Computed values

r2SCAN-D4//ωB97X-D3(BJ) predicts that the gas-phase ion-pair formation e⁻ + CrCp(CO)(NO) → CrCp(CO)⁺ + NO⁻ + e⁻ (remark: not checked against measurements) has a reaction threshold energy from thermochemistry at 0 K of 9.17 eV.
B2GP-PLYP-D3(BJ)//ωB97X-D3(BJ) predicts that the gas-phase dissociative ionization e⁻ + SeCl(OtBu) → Se(OtBu)⁺ + Cl + 2 e⁻ (remark: not checked against measurements) has a reaction threshold energy from thermochemistry at 0 K of 10.67 eV.
CCSD(T)//ωB97X-D3(BJ) predicts that the gas-phase dissociative electron attachment e⁻ + BH(tBu)2 → BH(tBu)⁻ + tBu (remark: not checked against measurements; a ground state's spin is unsure) has a reaction threshold energy from thermochemistry at 0 K of 3.70 eV.
B2GP-PLYP-D3(BJ)//ωB97X-D3(BJ) predicts that the gas-phase dipolar dissociation e⁻ + TiCl4(py) → TiCl3(py)⁺ + Cl⁻ + e⁻ (py: pyridine) (remark: not checked against measurements) has a reaction threshold energy from thermochemistry at 0 K of 6.39 eV.
CCSD(T)//ωB97X-D3(BJ) gives the gas-phase dissociative electron attachment e⁻ + Te(NH2)(NEt2) → Te(NH2)⁻ + NEt2 (remark: not checked against measurements) a reaction threshold energy from thermochemistry at 0 K of 0.29 eV.
B2GP-PLYP-D3(BJ)//ωB97X-D3(BJ) predicts that the gas-phase ion-pair formation e⁻ + MgCl(NEtMe) → Mg(NEtMe)⁺ (rearranged) + Cl⁻ + e⁻ (remark: not checked against measurements) has a reaction threshold energy from thermochemistry at 0 K of 7.95 eV.
CCSD(T)//ωB97X-D3(BJ) gives the gas-phase dissociative electron attachment e⁻ + AcOtBu → CH3C(O)OC(CH3)2 + CH3⁻ (parent molecule: tert-butyl acetate) (remark: not checked against measurements) a reaction threshold energy from thermochemistry at 0 K of 3.72 eV.
r2SCAN-D4//ωB97X-D3(BJ) predicts that the gas-phase dissociative ionization e⁻ + SeMe(NiPr2) → SeMe + NiPr2⁺ (rearranged) + 2 e⁻ (remark: not checked against measurements) has a reaction threshold energy from thermochemistry at 0 K of 6.48 eV.
r2SCAN-D4//ωB97X-D3(BJ) gives the gas-phase ion-pair formation e⁻ + YCl3(py) → YCl2(py)⁺ (rearranged) + Cl⁻ + e⁻ (py: pyridine) (remark: not checked against measurements) a reaction threshold energy from thermochemistry at 0 K of 7.26 eV.
ωB97M-V//ωB97X-D3(BJ) predicts that the gas-phase dissociative ionization e⁻ + GeCl(NMe2)2 → GeCl(NMe2) + NMe2⁺ (rearranged) + 2 e⁻ (remark: not checked against measurements) has a reaction threshold energy from thermochemistry at 0 K of 6.61 eV.
PBE0-D3(BJ)//ωB97X-D3(BJ) gives the gas-phase ion-pair formation e⁻ + SeH(NHtBu) → SeH⁻ + NHtBu⁺ (rearranged) + e⁻ (remark: not checked against measurements) a reaction threshold energy from thermochemistry at 0 K of 5.06 eV.
r2SCAN-D4//ωB97X-D3(BJ) gives the gas-phase dissociative electron attachment e⁻ + Sb(SiMe3)Cl2 → SbCl2 + SiMe3⁻ (remark: not checked against measurements) a reaction threshold energy from thermochemistry at 0 K of 1.69 eV.
PBE0-D3(BJ)//ωB97X-D3(BJ) gives the gas-phase dissociative ionization e⁻ + Cu(acac)(NMe3) → Cu(acac)⁺ + NMe3 + 2 e⁻ (acac: acetylacetonato) (remark: not checked against measurements; the double hybrid and the other functionals disagree) a reaction threshold energy from thermochemistry at 0 K of 8.75 eV.
r2SCAN-D4//ωB97X-D3(BJ) gives the gas-phase dissociative ionization e⁻ + PtCl2(cod) → PtCl2 + cod⁺ + 2 e⁻ (cod: 1,5-cyclooctadiene) (remark: not checked against measurements) a reaction threshold energy from thermochemistry at 0 K of 11.62 eV.
CCSD(T)//ωB97X-D3(BJ) gives the gas-phase ion-pair formation e⁻ + PCl2(OSiMe3) → PCl2⁻ + OSiMe3⁺ (rearranged) + e⁻ (remark: not checked against measurements) a reaction threshold energy from thermochemistry at 0 K of 8.86 eV.
CCSD(T)//ωB97X-D3(BJ) predicts that the gas-phase ion-pair formation e⁻ + PdCp(allyl) → Pd(allyl)⁺ + Cp⁻ + e⁻ (remark: not checked against measurements) has a reaction threshold energy from thermochemistry at 0 K of 7.95 eV.
PBE0-D3(BJ)//ωB97X-D3(BJ) predicts that the gas-phase dissociative electron attachment e⁻ + Co(acac)(C2H4) → Co(C2H4) + acac⁻ (acac: acetylacetonato) (remark: not checked against measurements; a ground state's spin is unsure) has a reaction threshold energy from thermochemistry at 0 K of 1.98 eV.
r2SCAN-D4//ωB97X-D3(BJ) predicts that the gas-phase ion-pair formation e⁻ + SbH(tBu)2 → Sb(tBu)2⁺ + H⁻ + e⁻ (remark: not checked against measurements) has a reaction threshold energy from thermochemistry at 0 K of 9.08 eV.
B2GP-PLYP-D3(BJ)//ωB97X-D3(BJ) predicts that the gas-phase dissociative electron attachment e⁻ + AsMe2(OSiMe3) → AsMe2⁻ + OSiMe3 (remark: not checked against measurements) has a reaction threshold energy from thermochemistry at 0 K of 3.23 eV.
r2SCAN-D4//ωB97X-D3(BJ) gives the gas-phase dissociative ionization e⁻ + SbMe2Ph → SbMe2 + Ph⁺ + 2 e⁻ (remark: not checked against measurements) a reaction threshold energy from thermochemistry at 0 K of 10.94 eV.
r2SCAN-D4//ωB97X-D3(BJ) gives the electron-induced ion-pair dissociation of gaseous MgCl(NiPr2) into the MgCl⁻ anion and a rearranged NiPr2⁺ cation (remark: not checked against measurements) a reaction threshold energy from thermochemistry at 0 K of 6.18 eV.
PBE0-D3(BJ)//ωB97X-D3(BJ) predicts that the gas-phase dissociative ionization e⁻ + SePhCl → SeCl + Ph⁺ + 2 e⁻ (remark: not checked against measurements) has a reaction threshold energy from thermochemistry at 0 K of 11.31 eV.
ωB97M-V//ωB97X-D3(BJ) predicts that the gas-phase dissociative electron attachment e⁻ + Sn(OH)(iPr-amd) → Sn(OH)⁻ + iPr-amd (iPr-amd: N,N'-diisopropylacetamidinato) (remark: not checked against measurements) has a reaction threshold energy from thermochemistry at 0 K of 2.78 eV.
ωB97M-V//ωB97X-D3(BJ) predicts that the gas-phase dissociative ionization e⁻ + SbCl3(NHMe2) → SbCl3 + HNMe2⁺ + 2 e⁻ (remark: not checked against measurements) has a reaction threshold energy from thermochemistry at 0 K of 8.81 eV.
r2SCAN-D4//ωB97X-D3(BJ) gives the gas-phase ion-pair formation e⁻ + SiCl3(NMe2) → SiCl3⁻ + NMe2⁺ (rearranged) + e⁻ (remark: not checked against measurements) a reaction threshold energy from thermochemistry at 0 K of 7.07 eV.
ωB97M-V//ωB97X-D3(BJ) gives the gas-phase dissociative electron attachment e⁻ + PtCl2(cod) → PtCl(cod) + Cl⁻ (cod: 1,5-cyclooctadiene) (remark: not checked against measurements) a reaction threshold energy from thermochemistry at 0 K of 0.04 eV.
r2SCAN-D4//ωB97X-D3(BJ) predicts that the gas-phase dissociative electron attachment e⁻ + WO2(NEt2)2 → WO2(NEt2) + NEt2⁻ (remark: not checked against measurements) has a reaction threshold energy from thermochemistry at 0 K of 3.12 eV.
B2GP-PLYP-D3(BJ)//ωB97X-D3(BJ) predicts that the gas-phase dissociative ionization e⁻ + Se(NHMe)(NEtMe) → Se(NHMe)⁺ + NEtMe + 2 e⁻ (remark: not checked against measurements) has a reaction threshold energy from thermochemistry at 0 K of 9.85 eV.
r2SCAN-D4//ωB97X-D3(BJ) gives the gas-phase dissociative electron attachment e⁻ + YH(tBu)2 → Y(tBu)2 + H⁻ (remark: not checked against measurements) a reaction threshold energy from thermochemistry at 0 K of 2.26 eV.
r2SCAN-D4//ωB97X-D3(BJ) predicts that the gas-phase dissociative ionization e⁻ + RuH(iPr-amd)(CO)2 → RuH(iPr-amd)(CO)⁺ + CO + 2 e⁻ (iPr-amd: N,N'-diisopropylacetamidinato) (remark: not checked against measurements) has a reaction threshold energy from thermochemistry at 0 K of 9.01 eV.
CCSD(T)//ωB97X-D3(BJ) gives the reaction HfF4(PH3)(g) + e⁻ → HfF3(PH3)⁺(g) + F(g) + 2e⁻ (remark: not checked against measurements) a reaction threshold energy from thermochemistry at 0 K of 13.07 eV.
PBE0-D3(BJ)//ωB97X-D3(BJ) gives the gas-phase dissociative ionization e⁻ + Hf(NH2)(NMe2)3 → Hf(NH2)(NMe2)2 + NMe2⁺ (rearranged) + 2 e⁻ (remark: not checked against measurements) a reaction threshold energy from thermochemistry at 0 K of 9.78 eV.